Computed values

the reaction Al(CH3)2I* → Al(CH3)I* + CH3* on Mo(321)
functional: harmonic transition-state theory on RPBE//rev-vdW-DF2
remark: the saddle is mainly another motion than the bond's breaking; a reactant or product has no intact minimum; further bonds break past the saddle
log10 of the forward rate constant in s⁻¹ (200 °C): 13.0
log10 of the forward rate constant in s⁻¹ (300 °C): 13.1
log10 of the forward rate constant in s⁻¹ (400 °C): 13.1
log10 of the reaction probability per collision from the gas (300 °C): 0.0

the reaction tmm* → CH2C(CH)CH2* + H* on Ru(0001), tmm: trimethylenemethane
functional: harmonic transition-state theory on rev-vdW-DF2
remark: this method missed its lab check on barriers
log10 of the forward rate constant in s⁻¹ (200 °C): 6.4
log10 of the forward rate constant in s⁻¹ (300 °C): 7.6
log10 of the forward rate constant in s⁻¹ (400 °C): 8.4
log10 of the backward rate constant in s⁻¹ (300 °C, per site at unit coverages): 7.9